With MS-PBEl, we obtain for fcc Ag (-0.75% biaxial strain parallel to (111)) a density of states within about 0.2 eV of the Fermi energy of 0.261 states/eV per atom and a Fermi velocity averaged over the Fermi surface of 14.38 10⁵ m/s.
Calculations on Pb3SiO [Pm-3m] with r²SCAN yield a density of states within about 0.2 eV of the Fermi energy of 0.205 states/eV per atom.
Calculations on Ti2AlC MAX phase [P63/mmc] (-3% uniaxial strain along [1-100]) with MS-PBEl yield a density of states within about 0.2 eV of the Fermi energy of 0.360 states/eV per atom, an E(ε) − E(0) of 12.19 meV per atom and a stress along the uniaxial loading direction (positive for tension) of -9.310 GPa.
Calculations on MoPd3Ni [No. 15] with PBEsol yield a density of states within about 0.2 eV of the Fermi energy of 0.903 states/eV per atom.
Calculations on Ta2RuGe2 [No. 127] (cell parameters taken from Hf2RuGe2) with r2SCAN+SOC yield a density of states within about 0.2 eV of the Fermi energy of 0.367 states/eV per atom.
Calculations on Pt2AgNiSi4 [No. 6] (+3% biaxial strain in (001), no Poisson relaxation) with BLYP yield a density of states within about 0.2 eV of the Fermi energy of 0.333 states/eV per atom.
Calculations on VMnAl2 [No. 123] (+3% biaxial strain parallel to (001)) with HSE06 yield a density of states within about 0.2 eV of the Fermi energy of 0.426 states/eV per atom, a spin polarization ratio near the Fermi energy of -53.13 % and a maximum local spin moment of 3.329 Bohr magnetons.
With LAK, we obtain for IrPd2NiSi4 [Pm] a density of states within about 0.2 eV of the Fermi energy of 0.225 states/eV per atom.
Calculations on CoNi3Se4 [No. 215] (-1.5% biaxial strain parallel to (110)) with r²SCAN yield a density of states within about 0.2 eV of the Fermi energy of 0.617 states/eV per atom, a spin polarization ratio near the Fermi energy of 48.32 %, a maximum local spin moment of 1.650 Bohr magnetons, an orbital magnetic moment μ_L of the most magnetic species of 0.064 Bohr magnetons, an E(ε) − E(0) of 2.329 meV per atom and a half-trace of the in-plane stress tensor (compression negative) of -1.347 GPa.
Calculations on RhMn [Pm-3m] with LDA yield a density of states within about 0.2 eV of the Fermi energy of 0.793 states/eV per atom, a Fermi velocity averaged over the Fermi surface of 4.266 10⁵ m/s, a spin polarization ratio near the Fermi energy of 65.04 %, a Voigt–Reuss–Hill shear modulus of 100.7 GPa, an isotropic Young's modulus in the Voigt–Reuss–Hill (VRH) scheme of 263.4 GPa and an elastic stiffness c11 of 317.5 GPa.
With vdW-DF3-opt1, we obtain for ZnIn5 [Cmmm] a density of states within about 0.2 eV of the Fermi energy of 0.452 states/eV per atom.
With r²SCAN, we obtain for YZr2Au4Zn [No. 166] (cell parameters taken from YZr2Rh4Zn) a density of states within about 0.2 eV of the Fermi energy of 0.578 states/eV per atom.
With r²SCAN, we obtain for ZrTiSe4 [P2/m] (-3% uniaxial strain along [010]) a density of states within about 0.2 eV of the Fermi energy of 0.124 states/eV per atom.
With SG4, we obtain for Ni2AuCuSn4 [No. 164] a density of states within about 0.2 eV of the Fermi energy of 0.418 states/eV per atom.
Calculations on Ti3Co2Al3 [No. 189] with HSE06 yield a density of states within about 0.2 eV of the Fermi energy of 0.156 states/eV per atom, a Voigt–Reuss–Hill shear modulus of 94.42 GPa, an isotropic Young's modulus in the Voigt–Reuss–Hill (VRH) scheme of 235.1 GPa, an elastic stiffness c11 of 278.7 GPa, an elastic stiffness c12 of 114.6 GPa and an elastic stiffness c13 of 77.14 GPa.
With TM, we obtain for Pb3SiSe [No. 74] (cell parameters taken from Ba3SiSe) a density of states within about 0.2 eV of the Fermi energy of 0.629 states/eV per atom.
With MGGAC, we obtain for Ti2PdCuGa4 [No. 38] (cell parameters taken from Ti2PdAuGa4) a density of states within about 0.2 eV of the Fermi energy of 0.612 states/eV per atom.
With PBEsol, we obtain for Fe7Ni [No. 47] (-1.5% biaxial strain parallel to (001)) a density of states within about 0.2 eV of the Fermi energy of 1.188 states/eV per atom, a spin polarization ratio near the Fermi energy of -8.89 %, a maximum local spin moment of 2.513 Bohr magnetons, an E(ε) − E(0) of 6.125 meV per atom and a half-trace of the in-plane stress tensor (compression negative) of -6.065 GPa.
Calculations on TiNb3Ga4 [No. 25] with HSE06 yield a density of states within about 0.2 eV of the Fermi energy of 0.311 states/eV per atom.
With PBEsol, we obtain for BaCrS2 [No. 129] (-3% biaxial strain parallel to (001)) a density of states within about 0.2 eV of the Fermi energy of 0.228 states/eV per atom, a spin polarization ratio near the Fermi energy of 13.84 %, a maximum local spin moment of 3.263 Bohr magnetons, a MCA energy (positive for easy-axis anisotropy) of 0.065 meV per atom, a magneto-crystalline anisotropy energy (MAE) per volume (positive values favour an easy axis) of 0.479 MJ/m³ and an orbital magnetic moment μ_L of the most magnetic species of -0.020 Bohr magnetons.
Calculations on NiPt6In [P4/mmm] (+1% biaxial strain in the (100) plane) with PBEsol yield a density of states within about 0.2 eV of the Fermi energy of 1.259 states/eV per atom, an E(ε) − E(0) of 2.200 meV per atom and a half-trace of the in-plane stress tensor (compression negative) of 2.223 GPa.
Calculations on La2Sb [I4/mmm] (+3.6% biaxial strain in the (001) plane) with r²SCAN yield a density of states within about 0.2 eV of the Fermi energy of 1.345 states/eV per atom, an E(ε) − E(0) of 24.45 meV per atom and a half-trace of the in-plane stress tensor (compression negative) of 2.927 GPa.
Calculations on ZnGeTe [No. 156] with LDA yield a density of states within about 0.2 eV of the Fermi energy of 0.355 states/eV per atom and a Fermi velocity averaged over the Fermi surface of 8.152 10⁵ m/s.
Calculations on Ir2Te [No. 194] with r²SCAN yield a density of states within about 0.2 eV of the Fermi energy of 0.850 states/eV per atom, a Voigt–Reuss–Hill shear modulus of 61.76 GPa, an isotropic Young's modulus in the Voigt–Reuss–Hill (VRH) scheme of 167.9 GPa, an elastic stiffness c11 of 273.0 GPa, an elastic stiffness c12 of 169.4 GPa and an elastic stiffness c13 of 156.7 GPa.